First-principles data

## cerium silver zinc arsenide CeAgZnAs$_{2}$ [P3m1, no. 156], neutral cerium-site vacancy (VCe), 30-site supercell, all Δμ = 0 relative to the elemental phases
PBE results
E$_{form}$: 2.9 eV

## ZrSeTe [P$\bar{6}$m2, no. 187], neutral antisite tellurium on the selenium sublattice (TeSe), 24-site supercell, all Δμ = 0 relative to the elemental phases
LDA results
remark: doubtful: it includes the strain energy of another functional's geometry
E$_{form}$: 0.6 eV